Simulation summary

We ran DFT (r2SCAN) on an amorphous SiO2–HfO2 dielectric stack incorporating a layer of Dy–Ba–O with cation fractions of 75% Dy and 25% Ba (remark: a learned potential made the glass) and found that its Vth shift is -0.667 V, its Δt (thickness added to the stack) is 2.69 Å and its per-cation energy referenced to the corresponding crystalline oxide is -0.510 eV. When amorphous SiO2/HfO2 with an oxide layer of 75% Y and 25% Sc is calculated with DFT (r2SCAN) (remark: a learned potential made the glass), the Vth shift is -0.371 V, the Δt (thickness added to the stack) is 2.42 Å and the per-cation energy referenced to the corresponding crystalline oxide is 0.015 eV. We ran DFT (r2SCAN) on an amorphous SiO2–HfO2 dielectric stack incorporating a layer of Yb–Nb–O with cation fractions of 75% Yb and 25% Nb (remark: a learned potential made the glass) and found that its Vth shift is -0.203 V, its Δt (thickness added to the stack) is 2.69 Å and its per-cation energy referenced to the corresponding crystalline oxide is 0.063 eV. When amorphous SiO2/HfO2 with an oxide layer of 75% Mg and 25% Dy is calculated with DFT (r2SCAN) (remark: a learned potential made the glass), the Vth shift is -0.281 V, the Δt (thickness added to the stack) is 1.75 Å and the per-cation energy referenced to the corresponding crystalline oxide is 0.044 eV. When amorphous SiO2/HfO2 with an oxide layer of 50% Ho and 50% In is calculated with DFT (r2SCAN) (remark: a learned potential made the glass), the Vth shift is -0.229 V, the Δt (thickness added to the stack) is 2.45 Å and the per-cation energy referenced to the corresponding crystalline oxide is 0.203 eV. We ran DFT (r2SCAN) on an amorphous SiO2–HfO2 dielectric stack incorporating a layer of Ba–Ta–O with cation fractions of 50% Ba and 50% Ta (remark: a learned potential made the glass) and found that its Vth shift is -0.731 V, its Δt (thickness added to the stack) is 3.19 Å and its per-cation energy referenced to the corresponding crystalline oxide is -0.919 eV. When an amorphous SiO2–HfO2 dielectric stack incorporating a layer of Be–Nd–O with cation fractions of 50% Be and 50% Nd is calculated with DFT (r2SCAN) (remark: a learned potential made the glass), the Vth shift is -0.224 V, the Δt (thickness added to the stack) is 1.89 Å and the per-cation energy referenced to the corresponding crystalline oxide is -0.080 eV. We ran DFT (r2SCAN) on amorphous SiO2/HfO2 with an oxide layer of 75% Ta and 25% Mo (remark: a learned potential made the glass) and found that its Vth shift is -0.332 V, its Δt (thickness added to the stack) is 3.63 Å and its per-cation energy referenced to the corresponding crystalline oxide is 0.111 eV. When amorphous SiO2/HfO2 with an oxide layer of 75% Mg and 25% Ca is calculated with DFT (r2SCAN) (remark: a learned potential made the glass), the Vth shift is -0.391 V, the Δt (thickness added to the stack) is 1.64 Å and the per-cation energy referenced to the corresponding crystalline oxide is -0.111 eV. When an amorphous SiO2–HfO2 dielectric stack incorporating a layer of Mg–U–O with cation fractions of 75% Mg and 25% U is calculated with DFT (r2SCAN) (remark: a learned potential made the glass), the Vth shift is -0.294 V, the Δt (thickness added to the stack) is 2.11 Å and the per-cation energy referenced to the corresponding crystalline oxide is 0.096 eV. When an amorphous SiO2–HfO2 dielectric stack incorporating a layer of Sn–Lu–O with cation fractions of 75% Sn and 25% Lu is calculated with DFT (r2SCAN) (remark: a learned potential made the glass), the Vth shift is -0.090 V, the Δt (thickness added to the stack) is 2.69 Å and the per-cation energy referenced to the corresponding crystalline oxide is 0.628 eV. When a-SiO2/a-HfO2 (Ge oxide layer) is calculated with DFT (r2SCAN) (remark: a learned potential made the glass), the Vth shift is 0.011 V, the Δt (thickness added to the stack) is 2.73 Å and the per-cation energy referenced to the corresponding crystalline oxide is 0.409 eV.